First-principles data

[r2SCAN-D4//ωB97X-D3(BJ)] gas-phase electron-impact dissociative ionization e + CH3CF=CH2 → H⁺ + CH3CFCH + 2e, parent molecule: 2-fluoropropene: 0 K thermochemical threshold energy = 18.29 eV
[RPBE//r2SCAN+rVV10] α-cristobalite SiO2(101) with 4.9 single silanols per nm², etch step (*O)3ZrF + HF(g) → (*O)2ZrF2···*OH (HF adding across the Zr-O back bond; Zr in place of the reacting Si atom), 1.63 nm² cell (remark: r2SCAN+rVV10 missed its lab check on barriers; a lower adsorbed state, with the proton already passed, may exist; a lower path may exist): energy barrier from the adsorbed reactants to the transition state = 0.32 eV
[ωB97M-V//ωB97X-D3(BJ)] electron-induced dipolar dissociation of gaseous RuF2(OH) into RuF2⁺ and OH⁻ (remark: not checked against measurements): 0 K thermochemical threshold energy = 11.00 eV
[r2SCAN-D4//ωB97X-D3(BJ)] gas-phase dissociative electron attachment e⁻ + BMeBr2 → BBr2 + CH3⁻ (remark: not checked against measurements): 0 K thermochemical threshold energy = 4.25 eV
[RPBE//r2SCAN+rVV10] adsorbate-free Si(100)-p(2×2), buckled dimers, etch step (*Si)2(*SiCl)SiCl → (*Si)2SiCl2 + *Si (Cl moving from its neighbour; once the site has reacted with 1 Cl2), cell area 1.18 nm² (remark: not checked against measurements; the product is barely a minimum): reaction energy = 1.83 eV
[r2SCAN+rVV10] Mo_6 on ML 1T-SnS2, lowest total energy among the structures sampled, no cluster-surface reaction (remark: this method missed its lab check; rests on an intact structure that is metastable against reacting with the surface): binding energy per atom relative to isolated adatoms (positive = bound) = 0.19 eV, E_f/atom, referenced to the bulk metal = 2.02 eV, average binding energy per atom of the supported cluster, free-atom reference (positive = bound) = 3.96 eV, reaction energy for dissociation into adsorbed fragments of 4 and 2 atoms = 1.61 eV, reaction energy for dissociation into adsorbed fragments of 3 and 3 atoms = 2.96 eV
[PBE0-D3(BJ)/SMD//B3LYP-D4 with 12 explicit outer waters] the aqueous equilibrium [Ti(OH)4(H2O)2] + C2H5NO2 ⇌ [Ti(C2H4NO2)(OH)3(H2O)] + 2 H2O, ligand, in any protonation state: glycinate (remark: not checked against measurements, and ωB97M-V/SMD's mean absolute error on binding constants is 1.8 log units): log10 equilibrium constant (25 °C) = 7.6
[RPBE//rev-vdW-DF2] CHCO* dissociation into CH* and CO* on Rh(211) (remark: not checked against measurements): ΔrE for separately adsorbed species = -1.05 eV
[r2SCAN] O interstitial in amorphous Ga-Zn-O (Ga:Zn = 1:5), at a site where it relaxes in charge state 0 to a peroxide ion, with O–Zn bonds of 1.93 and 2.08 Å on one O and 1.94 and 1.98 Å on the other (remark: a learned potential made the glass; not checked against measurements, and a related check on crystals missed; a single hole may be bound too weakly; one site in one model; includes a lasting rearrangement of the glass; a lower form of another sort isn't counted; the holes would rather be in the valence band): effective correlation energy U = -1.01 eV
[r2SCAN-D4/SMD//B3LYP-D4] aqueous Si-Si bond breaking by H2O with the aid of 1,2-diaminoethane for silicon modeled as a SiH2(SiH3)-SiH3 cluster, 1 M etchant, 3 more waters treated explicitly, associative channel (remark: this method missed its lab check): free energy of activation ΔG_act (25 °C, max. rise from reactants or any prior minimum) = 75.4 kJ/mol, lg(k/s⁻¹) per bond from Eyring theory at 25 °C and c(etchant) = 1 mol/L = -0.4
[rev-vdW-DF2] pyridine on clean Pt(111), molecularly adsorbed at 0.94 per nm² (remark: the same calculation in r2SCAN+rVV10 missed its lab check): adsorption energy (negative if bound) = -1.71 eV
[r2SCAN] Al2Cu [#140], free-standing 3.96 nm thick (110) film, 37-layer slab, Al-terminated on both sides, outermost Al–Al interlayer spacing 1.35 Å before relaxation: geometry-optimised interlayer separation (layers 1 and 2 from the top) = 1.240 Å, geometry-optimised interlayer separation (layers 2 and 3 from the top) = 0.900 Å, geometry-optimised interlayer separation (layers 3 and 4 from the top) = 0.703 Å
[ωB97M(2)//PBE0-D3(BJ)] gas-phase reaction SiH3Br → SiH2 + HBr: reaction enthalpy ΔHr at T = 298 K = 312.3 kJ/mol
[r2SCAN] amorphous oxide of Ga and Zn in the atomic ratio 5:1, H atom (of a hydroxyl; nearest O at 0.983 and 1.78 Å; its O has Ga at 1.86 Å (which has 4 O), Ga at 1.90 Å (5 O)) at interstitial H (charge +1; as a hydroxyl; nearest metals Ga at 2.4 Å, Ga at 2.6 Å, Ga at 2.6 Å, Ga at 2.8 Å and Ga at 3.4 Å) (remark: such values missed their lab check, which had only other elements; a learned potential made the glass; includes a lasting rearrangement of the glass): NQCC C_Q for ²H = 0.238 MHz, EFG asymmetry parameter η = 0.11
[rev-vdW-DF2] Ta(cyclo[CCHCHCHCH]) adsorbed on Si-terminated TaSi2(10-12) (remark: this method missed its lab check): formation energy, ΔE_form, using solid Ta, CH4 gas and H2 gas as references = 4.17 eV
[rev-vdW-DF2] CH3CN adsorbed on Mo(110) (remark: this method missed its lab check on binding energies): harmonic-oscillator adsorption free energy at 10 Pa, 200 °C = -1.94 eV, harmonic-oscillator adsorption free energy at 10 Pa, 300 °C = -1.68 eV, harmonic-oscillator adsorption free energy at 10 Pa, 400 °C = -1.42 eV